First-principles data

We ran r2SCAN+rVV10 on Lu$_{2}$CrAlO$_{6}$ [P4/mmm] (remark: not the ground state) and found that its directional harmonic mean hole mass ⟨1/m$_{h}$*⟩⁻¹ is 1.504 mₑ and its largest local magnetic moment (spin contribution) is 2.384 Bohr magnetons.

We ran PBEsol on Li$_{5}$PTe [P4/mmm] (at the lattice parameters of Li$_{5}$PSe) and found that its directional harmonic mean hole mass ⟨1/m$_{h}$*⟩⁻¹ is 0.426 mₑ, its Voigt–Reuss–Hill shear modulus is 37.29 GPa, its Young's modulus (Voigt–Reuss–Hill average) is 91.19 GPa, its elastic modulus C$_{11}$ is 122.2 GPa and its elastic modulus C$_{12}$ is -0.89 GPa.

We ran vdW-DF2 on C [C2/m] and found that its directional harmonic mean hole mass ⟨1/m$_{h}$*⟩⁻¹ is 0.562 mₑ. As measured, C (diamond, Fd-3m) has a hole mass of 1.1 m_e (single crystal, effective mass from Hall data, natural p-type, Hall measurements).

When CCl$_{3}$F$_{3}$Ge [C2/m] (at the lattice parameters of CCl$_{3}$F$_{3}$Si) is calculated with LDA, the directional harmonic mean hole mass ⟨1/m$_{h}$*⟩⁻¹ is 2.800 mₑ.

We ran LDA on InAl2Sb3 [Imm2] (+2.25% shear strain between [010] and [100]) and found that its directional harmonic mean hole mass ⟨1/m$_{h}$*⟩⁻¹ is 0.095 mₑ, its ΔE vs. the undeformed cell is 0.945 meV atom⁻¹ and its σ$_{shear}$ is 0.449 GPa.

When LiCd2GaS4 [I-4] (+4.5% biaxial strain in the (001) plane) is calculated with PBEsol, the directional harmonic mean hole mass ⟨1/m$_{h}$*⟩⁻¹ is 0.449 mₑ, the ΔE vs. the undeformed cell is 14.46 meV atom⁻¹ and the ⟨σ$_{∥}$⟩ (tension positive) is 2.273 GPa.

When Ga$_{4}$AlAsN$_{6}$ [R3] is calculated with r2SCAN, the directional harmonic mean hole mass ⟨1/m$_{h}$*⟩⁻¹ is 1.417 mₑ.

We ran PBEsol on Sr$_{4}$SO$_{3}$ [P$\bar{4}$3m] (remark: doubtful) and found that its directional harmonic mean hole mass ⟨1/m$_{h}$*⟩⁻¹ is 3.106 mₑ.